DFT-PBEsol run on intermetallic Ta2Ru in I4/mmm (remark: without LO-TO splitting) finished: highest optical phonon frequency at Γ = 204 cm⁻¹